Calculated properties

compound, case, theory, remark, result
"HNMe2 adsorbed on Si(100)-(2×1), with one H on each dimer atom", "coverage 0.85 per nm², intact", rev-vdW-DF2//r²SCAN+rVV10, not checked against measurements, adsorption energy (negative if bound) -0.30 eV
SiMe3Cl adsorbed on α-quartz SiO2(0001) with 9.7 geminal silanols per nm², "coverage 0.70 per nm², intact", RPA@PBEsol//r²SCAN+rVV10, not checked against measurements, adsorption energy (negative if bound) -0.25 eV
AlClF₂ on Al/Ir-terminated IrAl(110), -, RPBE//rev-vdW-DF2, the same calculation in rev-vdW-DF2 missed its lab check, "adsorption energy (negative if bound) -1.48 eV; formation energy (against Al(s), HCl(g), HF(g) and H2(g)) -4.79 eV"
"MeNH2 adsorbed on bare Ge(100), with buckled dimers (p(2×2))", "coverage 0.78 per nm², intact", r²SCAN+rVV10, this method missed its lab check, adsorption energy (negative if bound) -1.51 eV
"GaMe3 adsorbed on bare cubic TaN(100), distorted", "undissociated, 0.65 molecules/nm²", r²SCAN+rVV10, "this method missed its lab check; the thin slab distorts; the surface is metastable, as it has a lower form", adsorption energy (negative if bound) -1.76 eV
CH3CCC(CH3)O adsorbed on Ru/Si-terminated CsCl-type RuSi(110), -, optB88-vdW//rev-vdW-DF2, the same calculation in rev-vdW-DF2 missed its lab check, "adsorption energy (negative if bound) -2.62 eV; formation energy (against CH4(g), H2O(g) and H2(g)) 4.72 eV"
Ti(OiPr)4 adsorbed on β-Si3N4(0001) with 6.0 NH2 and 6.0 NH per nm², "coverage 0.67 per nm², intact", ωB97M-V//r²SCAN+rVV10, not checked against measurements, adsorption energy (negative if bound) -1.22 eV
TaCp(CO)4 adsorbed on Al-terminated Al3Ta(110), -, optB88-vdW//rev-vdW-DF2, the same calculation in rev-vdW-DF2 missed its lab check, "adsorption energy (negative if bound) -0.89 eV; formation energy (against Ta(s), CH4(g), H2O(g) and H2(g)) 11.62 eV"
HI on amorphous Al₂O₃ with 7.2 OH/nm², "undissociated, 0.90 molecules/nm²", ωB97M-V//r²SCAN+rVV10, "not checked against measurements; one small patch, and a learned potential made the glass; the surface is metastable, as it has a lower form; at best metastable, as a reacted form is lower in r2SCAN+rVV10", adsorption energy (negative if bound) -0.40 eV
B₂H₆ adsorbed on fluorinated monoclinic HfO₂(001) with 7.6 bridging F per nm², "undissociated, 0.95 molecules/nm²", rev-vdW-DF2//r²SCAN+rVV10, "not checked against measurements; one of several forms of this termination; the surface is metastable, as it has a lower form; at best metastable, as a reacted form is lower in r2SCAN+rVV10", adsorption energy (negative if bound) -0.45 eV
"GaMe3 adsorbed on a free monolayer of MoS2, with one top S in 16 missing", "coverage 0.72 per nm², intact", r²SCAN+rVV10, not checked against measurements, adsorption energy (negative if bound) -0.59 eV
Al(CH₃)₃ on Br-precovered Mo(110) (5.3 Br/nm²), supercell area of 1.12 nm², optB88-vdW//rev-vdW-DF2, "the same calculation in rev-vdW-DF2 missed its lab check on clean surfaces; the layer rearranges into a higher form than its reference, and a lower one may exist; an adsorbed state may be short-lived", adsorption energy (negative if bound) -1.01 eV; change in adsorption energy from the clean surface (positive if weaker) 0.77 eV
CoCp(CO)2 adsorbed on a free sheet of graphene, "coverage 0.77 per nm², intact", RPBE-D3//r²SCAN+rVV10, not checked against measurements, adsorption energy (negative if bound) -0.49 eV
CF₃ adsorbed on TiN(111) terminated by a NH monolayer that continues the N sublattice, "undissociated, 1.08 molecules/nm²", vdW-DF2, not checked against measurements; an idealized termination; a bond of the surface opens, adsorption energy (negative if bound) -1.99 eV
HMe-amd adsorbed on Sc/Si-terminated ScSi(010) (axes c < a < b), "HMe-amd: N,N'-dimethylacetamidine", rev-vdW-DF2, this method missed its lab check; the program warned about an electronic state, "adsorption energy (negative if bound) -1.67 eV; formation energy (against CH4(g), NH3(g) and H2(g)) 2.88 eV"
"HfCp2Me2 adsorbed on hydroxylated anatase TiO2(001), with 4.7 terminal OH per nm²", "coverage 0.78 per nm², intact", rev-vdW-DF2//r²SCAN+rVV10, not checked against measurements; the real surface's reconstruction is left out, adsorption energy (negative if bound) -0.70 eV